Computed values

| Formula | Space group | System | Functional | Result | measured |
|---|---|---|---|---|---|
| LaNiAl | P-6m2 | - | PBEsol+DMFT | calculated electronic band gap 0.00 eV | LaNiAl (phase not stated): band gap 0 eV (a metal, no gap) |
| CsWSO6 | P312 | - | DFT-r2SCAN | density 5.145 g/cc; mean nearest-neighbour distance 1.892 Å; cell parameter a 4.979 Å; lattice constant c 6.688 Å; average nearest-neighbor distance at the 6-coordinate W site 1.953 Å | - |
| HfNiGa | P-62m | +3% biaxial strain in the (0001) plane | DFT-HSE06 | D(E) averaged from about 0.2 eV below to about 0.2 eV above EF 0.269 states/eV per atom | - |
| SrRu2Pb2 intermetallic | I4/mmm | using the SrRu2Ge2 cell parameters | TM | D(E) averaged from about 0.2 eV below to about 0.2 eV above EF 0.540 states/eV per atom | - |